Calculated properties

Mn₂MoO₆ [P4₂/mnm, no. 136] was studied in r²SCAN+rVV10, where its magnetic moment per atom equals 0.0 μB per atom. Within DFT (PBE), cesium chromium tribromide [P6₃/mmc, no. 194] is found to have a magnetic moment per atom of 0.0 μB per atom.